{"formula": "Cl₄Hg₅", "sg": "C2/m", "xc": "DFT-HSE06", "computed E_g [eV]": 2.68}
{"formula": "Na3VSe3S", "sg": "R3c", "xc": "DFT-HSE06", "computed E_g [eV]": 1.52}
{"formula": "F₄NbOTl", "sg": "Pbcm", "xc": "r2SCAN+rVV10", "computed E_g [eV]": 3.39}
{"formula": "F₆LiSb", "sg": "R3̄", "xc": "r2SCAN+rVV10", "computed E_g [eV]": 6.22}
{"formula": "SrSb2O2S2", "sg": "P-1", "xc": "r2SCAN+rVV10", "computed E_g [eV]": 1.49}
{"formula": "Ga2Al4O9", "sg": "C2/c", "xc": "DFT-HSE06", "computed E_g [eV]": 6.41}
{"formula": "H₂OZr", "sg": "P6₃/mmc", "xc": "DFT-HSE06", "computed E_g [eV]": 0.00}
{"formula": "Mg₂O₄Si", "sg": "I4̄2d", "xc": "DFT-HSE06", "computed E_g [eV]": 6.20, "experiment": "Mg2O4Si (forsterite, Pnma): band gap 8.4 eV (single crystal)"}
{"formula": "CaNaO₁₀PSiTi₂", "sg": "C2", "xc": "DFT-r2SCAN", "computed E_g [eV]": 3.48}
{"formula": "BiO₆Sb₃", "sg": "P1̄", "xc": "DFT-HSE06", "computed E_g [eV]": 2.90}
{"formula": "Na₃PaTe₄", "sg": "I4̄3m", "xc": "r2SCAN+rVV10", "computed E_g [eV]": 0.92}
{"formula": "Ag₂InS₄Sc", "sg": "R3̄m", "xc": "DFT-HSE06", "computed E_g [eV]": 1.50}
{"formula": "LaN₂OTa", "sg": "I2₁2₁2₁", "xc": "DFT-HSE06", "computed E_g [eV]": 1.84, "experiment": "LaN2OTa (phase not stated): optical gap 2.0 eV (powder, diffuse reflectance onset)"}
{"formula": "AlB₂V₂", "sg": "P6̄m2", "xc": "DFT-PBE", "computed E_g [eV]": 0.00}
{"formula": "Mn₃NbO₆", "sg": "P1", "xc": "DFT-HSE06", "computed E_g [eV]": 1.69}
{"formula": "Cu₃LiS₂", "sg": "R3m", "xc": "DFT-HSE06", "computed E_g [eV]": 0.95}